{"compound": "Si2N2O (amorphous, surface groups per nm²: 1.7 NH2, 3.4 OH, 3.4 NH)", "system": "etch step (*NH)2(*O)Si(OH) + HF(g) + NH3(g) → (*NH)2SiF(OH) + *OH + NH3(g) (HF breaking the Si-O back bond, with NH3 as the proton's relay), fourfold-coordinated Si, initially 1.62/1.66 Å from its O neighbors and 1.70/1.73 Å from its N neighbors, 1.66 Å bond dissociates, 1.18 nm² simulation cell", "method": "transition-state theory on HSE06-D3(BJ)//r2SCAN+rVV10", "remark": "r2SCAN+rVV10 missed its lab check on barriers; a higher saddle may lie on the way; a proton is already shared or passed in the adsorbed state; its edge-sharing tetrahedra may be unusually reactive; one patch of a glass that a learned potential made; one site of one small amorphous model; the surface is metastable, as it has a lower form", "log10 k (k in s⁻¹, reaction from the adsorbed state, 25 °C)": -14.1, "log10 k (k in s⁻¹, reaction from the adsorbed state, 250 °C)": -2.6, "log10 k (k in s⁻¹, reaction from the adsorbed state, 600 °C)": 3.5}
{"compound": "α-cristobalite SiO2(101) with 4.9 NH2 per nm²", "system": "etch step (*O)3Si(OH) + H2O(g) + H2O(g) → (*O)2Si(OH)2 + *OH + H2O(g) (H2O breaking the Si-O back bond, with a second H2O as the proton's relay), 1.63 nm² cell", "method": "transition-state theory on r2SCAN+rVV10", "remark": "this method missed its lab check on barriers; a lower path may exist; the surface is metastable, as it has a lower form", "log10 k (k in s⁻¹, reaction from the adsorbed state, 25 °C)": -14.3, "log10 k (k in s⁻¹, reaction from the adsorbed state, 250 °C)": -3.2, "log10 k (k in s⁻¹, reaction from the adsorbed state, 600 °C)": 2.6}
{"compound": "pristine TiN(100) surface", "system": "reaction WF6 → WF5* + F* (dissociative adsorption), in-plane supercell area 1.16 nm²", "method": "transition-state theory on RPBE//r2SCAN+rVV10", "remark": "r2SCAN+rVV10 missed its lab check on barriers; its electronic state is in doubt; the path was followed in a higher electronic state", "log10 of the surface reaction rate constant in s⁻¹, starting from the adsorbed state, at 100 °C": 6.8, "log10 of the surface reaction rate constant in s⁻¹, starting from the adsorbed state, at 200 °C": 8.1, "log10 of the surface reaction rate constant in s⁻¹, starting from the adsorbed state, at 300 °C": 9.0, "log10 of the surface reaction rate constant in s⁻¹, starting from the adsorbed state, at 400 °C": 9.6}
{"compound": "Ge(100)-2×1 with both atoms of every dimer capped by a single H", "system": "reaction Ge-H* + Si2Cl6 → Ge-Si(SiCl3)Cl2* + HCl (ligand exchange on a hydrogen-ended surface; SiCl3 = trichlorosilyl), in-plane supercell area 1.28 nm²", "method": "transition-state theory on HSE06-D3(BJ)//r2SCAN+rVV10", "remark": "not checked against measurements", "log10 of the surface reaction rate constant in s⁻¹, starting from the adsorbed state, at 300 °C": -1.0, "log10 of the surface reaction rate constant in s⁻¹, starting from the adsorbed state, at 400 °C": 1.1}
{"compound": "Si(100)-(2×1), with one I on each dimer atom", "system": "etch step (*Si)2(*SiI)SiI + H2O(g) + H2O(g) → (*Si)2(*SiI)Si(OH) + HI(g) + H2O(g) (H2O replacing I, with a second H2O as the proton's relay), 1.18 nm² cell", "method": "transition-state theory on HSE06-D3(BJ)//r2SCAN+rVV10 with a ωB97M-V cluster correction", "remark": "r2SCAN+rVV10 missed its lab check on barriers; a higher saddle may lie on the way; includes the strain of a crowded layer", "log10 k (k in s⁻¹, reaction from the adsorbed state, 25 °C)": -10.5, "log10 k (k in s⁻¹, reaction from the adsorbed state, 250 °C)": -2.7, "log10 k (k in s⁻¹, reaction from the adsorbed state, 600 °C)": 1.4}
{"compound": "Rh(111) surface, no adsorbates or surface termination groups", "system": "reaction ZnEt* → Zn* + Et* (further dissociation; following ZnEt2 → ZnEt* + Et*; the grafted Zn is bonded to three Rh of the surface), in-plane supercell area 0.99 nm²", "method": "transition-state theory on r2SCAN+rVV10", "remark": "not checked against measurements; r2SCAN+rVV10's magnetism here may be an artefact", "log10 of k in 1/s for the activated step at a temperature of 100 °C": 7.2, "log10 of k in 1/s for the activated step at a temperature of 200 °C": 8.1, "log10 of k in 1/s for the activated step at a temperature of 300 °C": 8.6, "log10 of k in 1/s for the activated step at a temperature of 400 °C": 9.1}
{"compound": "hydroxylated hexagonal La2O3(0001) surface with 10.0 OH/nm²", "system": "reaction O-H* + O-Zr(NMe2)3* → (O)2Zr(NMe2)2* + HNMe2 (later ligand exchange; following O-H* + Zr(NMe2)4 → O-Zr(NMe2)3* + HNMe2; the grafted Zr is bonded to one O and two OH of the surface), in-plane supercell area 1.20 nm²", "method": "transition-state theory on HSE06-D3(BJ)//r2SCAN+rVV10", "remark": "r2SCAN+rVV10 missed its lab check on barriers", "log10 of k in 1/s for the activated step at a temperature of 100 °C": 10.7, "log10 of k in 1/s for the activated step at a temperature of 200 °C": 11.1, "log10 of k in 1/s for the activated step at a temperature of 300 °C": 11.4, "log10 of k in 1/s for the activated step at a temperature of 400 °C": 11.6}
{"compound": "bare monoclinic HfO2(-111)", "system": "reaction SiH3(NSi2H6) → SiH3* + NSi2H6* (dissociative adsorption), 1.31 nm² cell", "method": "transition-state theory on r2SCAN+rVV10", "remark": "this method missed its lab check on barriers; a higher saddle may lie on the way", "base-10 logarithm of the forward reaction rate constant (s⁻¹) from the adsorbed complex at 100 °C": 10.2, "base-10 logarithm of the forward reaction rate constant (s⁻¹) from the adsorbed complex at 200 °C": 10.9, "base-10 logarithm of the forward reaction rate constant (s⁻¹) from the adsorbed complex at 300 °C": 11.4, "base-10 logarithm of the forward reaction rate constant (s⁻¹) from the adsorbed complex at 400 °C": 11.7}
{"compound": "H-terminated GaN(000-1) apart from the reaction site", "system": "reaction C2H5* + H* → C2H6(g) (recombinative desorption) at two neighbouring top atoms (N-C2H5 and N-H), 3/4 ML H, 1.05 nm² supercell", "method": "transition-state theory on r2SCAN+rVV10", "remark": "this method missed its lab check on barriers; a spin crossing wasn't calculated; its electronic state is in doubt", "log10 of k in 1/s for the activated step at a temperature of 700 °C": -3.0, "log10 of k in 1/s for the activated step at a temperature of 900 °C": 0.2, "log10 of k in 1/s for the activated step at a temperature of 1100 °C": 2.5}
{"compound": "pristine MgO(100) surface", "system": "ligand transfer O* + MoF6 → O-MoF5* + F*, which hands F to a top Mg atom (originally bonded to 5 O), 1.41 nm² slab cell", "method": "transition-state theory on r2SCAN+rVV10", "remark": "not checked against measurements; a higher saddle may lie on the way; a lower path may exist; the path was followed in a higher electronic state", "log10 of the surface reaction rate constant in s⁻¹ at 150 °C, from the adsorbed state": -4.9, "log10 of the surface reaction rate constant in s⁻¹ at 250 °C, from the adsorbed state": -1.2, "log10 of the surface reaction rate constant in s⁻¹ at 350 °C, from the adsorbed state": 1.3}
{"compound": "otherwise clean Si0.5Ge0.5(001)-2×1, strained to the lattice of Si (−2.0%)", "system": "reaction BH2* → BH* + H* (decomposition of an adsorbed fragment; the group's H moves to a surface Si atom that is three or more bonds from its site, and its B atom bonds to a surface Si atom that is two bonds from its site) at the two atoms of one dimer (Si-BH2 and Si-H), 2.36 nm² cell", "method": "transition-state theory on RPBE//r2SCAN+rVV10", "remark": "r2SCAN+rVV10 missed its lab check on barriers; a state with two lone dangling bonds may have a lower, spin-polarized form; one random arrangement of the alloy; the surface rearranged as it relaxed", "log10 of k in 1/s for the activated step at a temperature of 400 °C": -1.4}
{"compound": "clean GaAs(110)", "system": "reaction PH3(g) → PH2* + H* (dissociative adsorption; PH2 goes to the In atom and H to the As atom) at two bonded surface atoms (bare In and bare As), 1.35 nm² cell", "method": "transition-state theory on ωB97M-V//r2SCAN+rVV10", "remark": "r2SCAN+rVV10 missed its lab check on barriers; the adsorbed state is at another site", "log10 of the surface reaction rate constant in s⁻¹, starting from the adsorbed state, at 400 °C": -0.2, "log10 of the surface reaction rate constant in s⁻¹, starting from the adsorbed state, at 550 °C": 2.1, "log10 of the surface reaction rate constant in s⁻¹, starting from the adsorbed state, at 700 °C": 3.8}